Calculated properties

r2SCAN+U run on Ba2FeMoO6 [Immm] finished: m*_DOS (electrons) = 1.6 mₑ, effective conduction band density of states (300 K) = 5.2e+19 per cm³, energy offset of the next same-spin conduction band = 0.38 eV, effective mass of a hole (m*h) = 3.4 mₑ, mdh* = 5.3 mₑ, NV (300 K) = 3.1e+20 per cm³
r2SCAN+rVV10 run on C13H11NS2 [P-1] finished: m*_DOS (electrons) = 4.7 mₑ, effective conduction band density of states (300 K) = 2.5e+20 per cm³, ΔE to next CB = 0.13 eV, effective mass of a hole (m*h) = 2.9 mₑ, mdh* = 4.3 mₑ, NV (300 K) = 2.2e+20 per cm³
r²SCAN run on CuCrHfS4 [P2/m] finished: m*_DOS (electrons) = 1.3 mₑ, effective conduction band density of states (300 K) = 3.9e+19 per cm³, energy offset of the next same-spin conduction band = 0.10 eV, effective mass of a hole (m*h) = 0.40 mₑ, mdh* = 0.55 mₑ, NV (300 K) = 1e+19 per cm³
r2SCAN+U+rVV10 run on Fr2MoOCl5 [I4mm] finished: m*_DOS (electrons) = 9.8 mₑ, effective conduction band density of states (300 K) = 7.7e+20 per cm³, energy offset of the next same-spin conduction band = 0.00 eV, effective mass of a hole (m*h) = 7.2 mₑ, mdh* = 5.3 mₑ, NV (300 K) = 3e+20 per cm³
r2SCAN+rVV10 run on TlDyIn2Cl6 [R3] finished: m*_DOS (electrons) = 3.8 mₑ, effective conduction band density of states (300 K) = 1.9e+20 per cm³, ΔE to next CB = 0.45 eV, effective mass of a hole (m*h) = 3.0 mₑ, mdh* = 2.8 mₑ, NV (300 K) = 1.2e+20 per cm³
r²SCAN run on double perovskite Eu2HoTaO6 finished: m*_DOS (electrons) = 1.2 mₑ, effective conduction band density of states (300 K) = 3.2e+19 per cm³, energy offset of the next same-spin conduction band = 0.02 eV, mdh* = 50 mₑ, NV (300 K) = 8.9e+21 per cm³, spacing between the uppermost valence band and the next one of like spin = 0.00 eV
r²SCAN run on Na6HfO5 [I4mm] finished: m*_DOS (electrons) = 0.44 mₑ, effective conduction band density of states (300 K) = 7.4e+18 per cm³, ΔE to next CB = 3.12 eV, effective mass of a hole (m*h) = 4.1 mₑ, mdh* = 4.0 mₑ, NV (300 K) = 2e+20 per cm³
r²SCAN run on Cs3Ca2PbF9 [P-3m1] finished: m*_DOS (electrons) = 1.1 mₑ, effective conduction band density of states (300 K) = 2.7e+19 per cm³, ΔE to next CB = 0.07 eV, effective mass of a hole (m*h) = 20 mₑ, mdh* = 16 mₑ, NV (300 K) = 1.7e+21 per cm³
r2SCAN+rVV10 run on Rb2VSe5 [C2] finished: m*_DOS (electrons) = 3.3 mₑ, effective conduction band density of states (300 K) = 1.5e+20 per cm³, energy offset of the next same-spin conduction band = 0.09 eV, effective mass of a hole (m*h) = 3.4 mₑ, mdh* = 6.1 mₑ, NV (300 K) = 3.8e+20 per cm³
r²SCAN run on palladous sulfate [P4_2/m] finished: m*_DOS (electrons) = 12 mₑ, effective conduction band density of states (300 K) = 1e+21 per cm³, ΔE to next CB = 0.00 eV, effective mass of a hole (m*h) = 3.7 mₑ, mdh* = 5.9 mₑ, NV (300 K) = 3.6e+20 per cm³
r²SCAN run on Ba2ZrTiN4 [P4mm] finished: m*_DOS (electrons) = 1.1 mₑ, effective conduction band density of states (300 K) = 2.9e+19 per cm³, ΔE to next CB = 0.59 eV, effective mass of a hole (m*h) = 0.69 mₑ, mdh* = 3.1 mₑ, NV (300 K) = 1.4e+20 per cm³
r²SCAN run on TlPrMo2O8 [P4/nnc] finished: m*_DOS (electrons) = 2.2 mₑ, effective conduction band density of states (300 K) = 8.1e+19 per cm³, ΔE to next CB = 0.00 eV, effective mass of a hole (m*h) = 2.4 mₑ, mdh* = 4.7 mₑ, NV (300 K) = 2.5e+20 per cm³
r2SCAN+rVV10 run on Na2SnAs2Se6 [P-3] finished: m*_DOS (electrons) = 0.28 mₑ, effective conduction band density of states (300 K) = 3.8e+18 per cm³, ΔE to next CB = 1.61 eV, effective mass of a hole (m*h) = 1.3 mₑ, mdh* = 4.5 mₑ, NV (300 K) = 2.4e+20 per cm³
r2SCAN+rVV10 run on K2InPuCl6 [P2_1/c] finished: m*_DOS (electrons) = 13 mₑ, effective conduction band density of states (300 K) = 1.1e+21 per cm³, energy offset of the next same-spin conduction band = 0.00 eV, energy separation to the opposite-spin conduction band minimum = 1.62 eV, mdh* = 24 mₑ, NV (300 K) = 3e+21 per cm³
r2SCAN+rVV10 run on C30H30Gd2N2O16 [P-1] finished: m*_DOS (electrons) = 9.0 mₑ, effective conduction band density of states (300 K) = 6.7e+20 per cm³, energy offset of the next same-spin conduction band = 0.06 eV, energy separation to the opposite-spin conduction band minimum = 0.02 eV, effective mass of a hole (m*h) = 14 mₑ, mdh* = 7.3 mₑ
r2SCAN+U run on tetragonal Ca3Mn2O7 finished: m*_DOS (electrons) = 1.6 mₑ, effective conduction band density of states (300 K) = 5.2e+19 per cm³, energy offset of the next same-spin conduction band = 0.00 eV, effective mass of a hole (m*h) = 1.7 mₑ, mdh* = 2.9 mₑ, NV (300 K) = 1.3e+20 per cm³
r2SCAN+rVV10 run on Na2ZrSb2Se6 [C2/m] finished: m*_DOS (electrons) = 3.4 mₑ, effective conduction band density of states (300 K) = 1.5e+20 per cm³, ΔE to next CB = 0.10 eV, effective mass of a hole (m*h) = 0.28 mₑ, mdh* = 0.88 mₑ, NV (300 K) = 2.1e+19 per cm³
r2SCAN+rVV10 run on HgGaSCl [P3m1] finished: m*_DOS (electrons) = 0.26 mₑ, effective conduction band density of states (300 K) = 3.4e+18 per cm³, ΔE to next CB = 2.27 eV, effective mass of a hole (m*h) = 0.63 mₑ, mdh* = 1.1 mₑ, NV (300 K) = 2.8e+19 per cm³
r²SCAN run on NaAcP2S6 [P-1] finished: m*_DOS (electrons) = 1.1 mₑ, effective conduction band density of states (300 K) = 2.9e+19 per cm³, ΔE to next CB = 0.21 eV, effective mass of a hole (m*h) = 2.6 mₑ, mdh* = 4.0 mₑ, NV (300 K) = 2e+20 per cm³
r2SCAN+rVV10 run on BaSnTe2 [P2_1/c] finished: m*_DOS (electrons) = 0.93 mₑ, effective conduction band density of states (300 K) = 2.3e+19 per cm³, ΔE to next CB = 0.00 eV, effective mass of a hole (m*h) = 0.93 mₑ, mdh* = 2.5 mₑ, NV (300 K) = 9.7e+19 per cm³
r²SCAN run on Ag2ZrF6 [P2_1/c] finished: m*_DOS (electrons) = 0.61 mₑ, effective conduction band density of states (300 K) = 1.2e+19 per cm³, ΔE to next CB = 1.58 eV, effective mass of a hole (m*h) = 14 mₑ, mdh* = 17 mₑ, NV (300 K) = 1.7e+21 per cm³
r2SCAN+rVV10 run on Cs2Rb3AgCl6 [C2/m] finished: m*_DOS (electrons) = 0.48 mₑ, effective conduction band density of states (300 K) = 8.3e+18 per cm³, ΔE to next CB = 2.05 eV, effective mass of a hole (m*h) = 34 mₑ, mdh* = 18 mₑ, NV (300 K) = 1.9e+21 per cm³
r2SCAN+U run on FeTi2O2(PO4)2 [P2_1/c] finished: m*_DOS (electrons) = 5.4 mₑ, effective conduction band density of states (300 K) = 3.1e+20 per cm³, energy offset of the next same-spin conduction band = 0.00 eV, energy separation to the opposite-spin conduction band minimum = 0.01 eV, mdh* = 19 mₑ, NV (300 K) = 2e+21 per cm³
r2SCAN+rVV10 run on Ti4OS8Cl6 [C2/c] finished: m*_DOS (electrons) = 7.7 mₑ, effective conduction band density of states (300 K) = 5.3e+20 per cm³, ΔE to next CB = 0.00 eV, effective mass of a hole (m*h) = 8.6 mₑ, mdh* = 9.4 mₑ, NV (300 K) = 7.2e+20 per cm³